Simulation summary

Calculations on Rh2Ge on InAlP2(001) with r²SCAN yield an interface energy of 0.44 J/m². Calculations on a Pt<sub>2</sub>Si/SiGe(100) Schottky contact with r²SCAN yield an interface energy of 0.38 J/m². Calculations on NbGe2 on InGaAs2(110) with r²SCAN yield an interface energy of 0.96 J/m². With r²SCAN, we obtain for a Hf<sub>5</sub>Sn<sub>3</sub>/ZnO(0001) Schottky contact an interface energy of -2.61 J/m². Calculations on a V<sub>2</sub>AlC/AlGaN<sub>2</sub>(10-10) Schottky contact with r²SCAN yield an interface energy of 0.27 J/m². With r²SCAN, we obtain for a WB/diamond(100) Schottky contact an interface energy of 5.06 J/m². With r²SCAN, we obtain for CoSi2 on InAlAs2(001) an interface energy of 1.99 J/m². Calculations on NbAu2 on In2AsP(001) with r²SCAN yield an interface energy of 0.90 J/m². Calculations on a TiB<sub>2</sub>/BP(001) Schottky contact with r²SCAN yield an interface energy of 2.03 J/m². With r²SCAN, we obtain for Cd on CdSe(000-1) an interface energy of 0.30 J/m². With r²SCAN, we obtain for a Mo/β-Ga<sub>2</sub>O<sub>3</sub>(001) Schottky contact an interface energy of 2.15 J/m². With r²SCAN, we obtain for a CrB/CdTe(110) Schottky contact an interface energy of 2.96 J/m². With r²SCAN, we obtain for a RhBi/O-terminated diamond(110) Schottky contact an interface energy of 1.74 J/m². With r²SCAN, we obtain for WB2 on c-BN(001) an interface energy of 4.64 J/m². With r²SCAN, we obtain for an Au/BeTe(001) Schottky contact an interface energy of 0.78 J/m². Calculations on a NiAl/β-Ga<sub>2</sub>O<sub>3</sub>(010) Schottky contact with r²SCAN yield an interface energy of 0.21 J/m². With r²SCAN, we obtain for an AuIn<sub>2</sub>/6H-SiC(000-1) Schottky contact an interface energy of 1.96 J/m². With r²SCAN, we obtain for a WSi<sub>2</sub>/Si(110) Schottky contact, with Be segregation an interface energy of 1.60 J/m². Calculations on a TaSi<sub>2</sub>/AlGaN<sub>2</sub>(10-10) Schottky contact with r²SCAN yield an interface energy of 1.88 J/m². With r²SCAN, we obtain for PtAl2 on InAlAs2(110) an interface energy of 0.77 J/m². With r²SCAN, we obtain for Zr2Rh on InGaAs2(001) an interface energy of -0.49 J/m². Calculations on a HfNi<sub>2</sub>Ga/β-Ga<sub>2</sub>O<sub>3</sub>(001) Schottky contact with r²SCAN yield an interface energy of 0.26 J/m². Calculations on an ErS/diamond(110) Schottky contact with r²SCAN yield an interface energy of 3.90 J/m². With r²SCAN, we obtain for an YGa<sub>2</sub>/GaN(000-1) Schottky contact an interface energy of 1.07 J/m². With r²SCAN, we obtain for a Co/Cd<sub>2</sub>SeTe(001) Schottky contact an interface energy of 1.31 J/m². With r²SCAN, we obtain for a CoAl/3C-SiC(100) Schottky contact an interface energy of 2.19 J/m². Calculations on an AuPb<sub>2</sub>/AlSb(110) Schottky contact with r²SCAN yield an interface energy of 0.51 J/m². Calculations on a LaRu<sub>2</sub>/Ge(110) Schottky contact with r²SCAN yield an interface energy of -1.79 J/m². With r²SCAN, we obtain for a TaSi<sub>2</sub>/ZnS(110) Schottky contact an interface energy of 1.45 J/m². Calculations on a LaZn<sub>5</sub>/ZnO(10-10) Schottky contact with r²SCAN yield an interface energy of -0.43 J/m². With r²SCAN, we obtain for a CrB/ZnTe(110) Schottky contact an interface energy of 2.34 J/m². Calculations on LaIr2 on Ge(001) with r²SCAN yield an interface energy of 0.08 J/m².